When C16H38Br2N2O2 (space group No. 2) is calculated with r2SCAN+rVV10, the electron DOS effective mass is 1.3 m₀, the effective conduction band density of states (300 K) is 3.7e+19 cm^-3, the CB1–CB2 separation is 0.62 eV, the mh is 9.3 m₀, the DOS effective mass m*_DOS (holes) is 8.2 m₀ and the VB effective density of states at room temperature is 5.9e+20 cm^-3. We ran r2SCAN+U on SrGeVO5 (space group No. 15) and found that its electron DOS effective mass is 3.5 m₀, its effective conduction band density of states (300 K) is 1.6e+20 cm^-3, its spacing of the two lowest conduction bands in the spin channel of the CBM is 0.00 eV, its mh is 6.1 m₀, its DOS effective mass m*_DOS (holes) is 5.7 m₀ and its VB effective density of states at room temperature is 3.4e+20 cm^-3. We ran r2SCAN+rVV10 on RbLi3Np2S6 (space group No. 12) and found that its electron DOS effective mass is 14 m₀, its effective conduction band density of states (300 K) is 1.4e+21 cm^-3, its spacing of the two lowest conduction bands in the spin channel of the CBM is 0.00 eV, its mh is 2.0 m₀, its DOS effective mass m*_DOS (holes) is 2.6 m₀ and its VB effective density of states at room temperature is 1e+20 cm^-3. When C15H13ClN2O2S (space group No. 2) is calculated with r2SCAN+rVV10, the electron DOS effective mass is 5.2 m₀, the effective conduction band density of states (300 K) is 3e+20 cm^-3, the CB1–CB2 separation is 0.15 eV, the mh is 5.0 m₀, the DOS effective mass m*_DOS (holes) is 5.9 m₀ and the VB effective density of states at room temperature is 3.6e+20 cm^-3. We ran r²SCAN on zinc(II) oxide (space group No. 186) and found that its electron DOS effective mass is 0.19 m₀, its effective conduction band density of states (300 K) is 2.1e+18 cm^-3, its CB1–CB2 separation is 0.65 eV, its mh is 2.2 m₀, its DOS effective mass m*_DOS (holes) is 3.4 m₀ and its VB effective density of states at room temperature is 1.6e+20 cm^-3. When ZnO (wurtzite, P63mc) is measured, the hole mass is 0.6 m_e (298 K). We ran r²SCAN on CaHfIrO6 (space group No. 163) and found that its electron DOS effective mass is 4.6 m₀, its effective conduction band density of states (300 K) is 2.5e+20 cm^-3, its spacing of the two lowest conduction bands in the spin channel of the CBM is 0.00 eV, its mh is 4.5 m₀, its DOS effective mass m*_DOS (holes) is 4.3 m₀ and its VB effective density of states at room temperature is 2.2e+20 cm^-3. We ran r2SCAN+U on ferric arsenate (space group No. 82) and found that its electron DOS effective mass is 6.1 m₀, its effective conduction band density of states (300 K) is 3.8e+20 cm^-3, its spacing of the two lowest conduction bands in the spin channel of the CBM is 0.11 eV, its mh is 23 m₀, its DOS effective mass m*_DOS (holes) is 16 m₀ and its VB effective density of states at room temperature is 1.5e+21 cm^-3. When Rb5Nb2S4Cl9 (space group No. 71) is calculated with r2SCAN+rVV10, the electron DOS effective mass is 8.4 m₀, the effective conduction band density of states (300 K) is 6.1e+20 cm^-3, the CB1–CB2 separation is 0.38 eV, the mh is 2.6 m₀, the DOS effective mass m*_DOS (holes) is 7.5 m₀ and the VB effective density of states at room temperature is 5.2e+20 cm^-3. We ran r2SCAN+rVV10 on Sr4GeS5 (space group No. 79) and found that its electron DOS effective mass is 0.62 m₀, its effective conduction band density of states (300 K) is 1.2e+19 cm^-3, its CB1–CB2 separation is 0.45 eV, its mh is 2.0 m₀, its DOS effective mass m*_DOS (holes) is 6.1 m₀ and its VB effective density of states at room temperature is 3.8e+20 cm^-3. When C3H8Cl5N2NaO2Os (space group No. 2) is calculated with r2SCAN+rVV10, the electron DOS effective mass is 11 m₀, the effective conduction band density of states (300 K) is 9.4e+20 cm^-3, the spacing of the two lowest conduction bands in the spin channel of the CBM is 0.05 eV, the mh is 49 m₀, the DOS effective mass m*_DOS (holes) is 14 m₀ and the VB effective density of states at room temperature is 1.3e+21 cm^-3. We ran r²SCAN on AgGa(SO4)2 (space group No. 12) and found that its electron DOS effective mass is 0.49 m₀, its effective conduction band density of states (300 K) is 8.6e+18 cm^-3, its CB1–CB2 separation is 2.26 eV, its mh is 6.1 m₀, its DOS effective mass m*_DOS (holes) is 11 m₀ and its VB effective density of states at room temperature is 9.1e+20 cm^-3. We ran r²SCAN on Tl2Pd3(P2O7)2 (space group No. 74) and found that its electron DOS effective mass is 2.6 m₀, its effective conduction band density of states (300 K) is 1.1e+20 cm^-3, its CB1–CB2 separation is 0.09 eV, its mh is 7.3 m₀, its DOS effective mass m*_DOS (holes) is 6.3 m₀ and its VB effective density of states at room temperature is 4e+20 cm^-3. When K3Y2SbTe6 (space group No. 12) is calculated with r2SCAN+rVV10, the electron DOS effective mass is 3.3 m₀, the effective conduction band density of states (300 K) is 1.5e+20 cm^-3, the CB1–CB2 separation is 0.04 eV, the mh is 1.3 m₀, the DOS effective mass m*_DOS (holes) is 5.0 m₀ and the VB effective density of states at room temperature is 2.8e+20 cm^-3. When Sr3Cu2O5 (space group No. 71) is calculated with r²SCAN, the electron DOS effective mass is 9.1 m₀, the effective conduction band density of states (300 K) is 6.9e+20 cm^-3, the spacing of the two lowest conduction bands in the spin channel of the CBM is 0.74 eV, the mh is 1.0 m₀, the DOS effective mass m*_DOS (holes) is 7.0 m₀ and the VB effective density of states at room temperature is 4.6e+20 cm^-3. When Li2Y2USe6 (space group No. 12) is calculated with r2SCAN+rVV10, the electron DOS effective mass is 5.8 m₀, the effective conduction band density of states (300 K) is 3.5e+20 cm^-3, the spacing of the two lowest conduction bands in the spin channel of the CBM is 0.14 eV, the mh is 24 m₀, the DOS effective mass m*_DOS (holes) is 14 m₀ and the VB effective density of states at room temperature is 1.3e+21 cm^-3. When beta-gallium(II) bromide is calculated with r2SCAN+rVV10, the electron DOS effective mass is 6.9 m₀, the effective conduction band density of states (300 K) is 4.6e+20 cm^-3, the CB1–CB2 separation is 0.00 eV, the mh is 2.3 m₀, the DOS effective mass m*_DOS (holes) is 1.9 m₀ and the VB effective density of states at room temperature is 6.4e+19 cm^-3. We ran r²SCAN on FrBe4As3 (space group P4/mmm) and found that its electron DOS effective mass is 0.37 m₀, its effective conduction band density of states (300 K) is 5.7e+18 cm^-3, its CB1–CB2 separation is 0.82 eV, its mh is 0.37 m₀, its DOS effective mass m*_DOS (holes) is 1.4 m₀ and its VB effective density of states at room temperature is 4.1e+19 cm^-3. We ran r²SCAN on Li2CdZnF6 (space group No. 146) and found that its electron DOS effective mass is 0.55 m₀, its effective conduction band density of states (300 K) is 1e+19 cm^-3, its CB1–CB2 separation is 4.24 eV, its mh is 5.1 m₀, its DOS effective mass m*_DOS (holes) is 14 m₀ and its VB effective density of states at room temperature is 1.3e+21 cm^-3. When Cr3(P2O7)2 (space group P-1) is calculated with r2SCAN+U, the electron DOS effective mass is 6.3 m₀, the effective conduction band density of states (300 K) is 4e+20 cm^-3, the spacing of the two lowest conduction bands in the spin channel of the CBM is 0.01 eV, the energy separation to the opposite-spin conduction band minimum is 0.83 eV, the mh is 18 m₀ and the DOS effective mass m*_DOS (holes) is 8.9 m₀. When Bi4MnS7 (space group No. 12) is calculated with r²SCAN, the electron DOS effective mass is 0.32 m₀, the effective conduction band density of states (300 K) is 4.6e+18 cm^-3, the spacing of the two lowest conduction bands in the spin channel of the CBM is 0.37 eV, the mh is 1.1 m₀, the DOS effective mass m*_DOS (holes) is 1.3 m₀ and the VB effective density of states at room temperature is 3.7e+19 cm^-3. We ran r2SCAN+rVV10 on Fr3RbTe2 (space group No. 115) and found that its electron DOS effective mass is 0.29 m₀, its effective conduction band density of states (300 K) is 3.8e+18 cm^-3, its CB1–CB2 separation is 0.91 eV, its mh is 2.2 m₀, its DOS effective mass m*_DOS (holes) is 2.2 m₀ and its VB effective density of states at room temperature is 8.4e+19 cm^-3. When NaPuH2Br8 (space group No. 2) is calculated with r2SCAN+rVV10, the electron DOS effective mass is 23 m₀, the effective conduction band density of states (300 K) is 2.7e+21 cm^-3, the spacing of the two lowest conduction bands in the spin channel of the CBM is 0.15 eV, the mh is 11 m₀, the DOS effective mass m*_DOS (holes) is 10 m₀ and the VB effective density of states at room temperature is 8.4e+20 cm^-3. We ran r²SCAN on CuAl(SO4)2 (space group No. 12) and found that its electron DOS effective mass is 0.65 m₀, its effective conduction band density of states (300 K) is 1.3e+19 cm^-3, its CB1–CB2 separation is 2.20 eV, its mh is 18 m₀, its DOS effective mass m*_DOS (holes) is 20 m₀ and its VB effective density of states at room temperature is 2.3e+21 cm^-3. We ran r2SCAN+rVV10 on PtIn10S10 (space group Pbam) and found that its electron DOS effective mass is 0.20 m₀, its effective conduction band density of states (300 K) is 2.3e+18 cm^-3, its CB1–CB2 separation is 0.69 eV, its mh is 1.1 m₀, its DOS effective mass m*_DOS (holes) is 1.1 m₀ and its VB effective density of states at room temperature is 2.7e+19 cm^-3.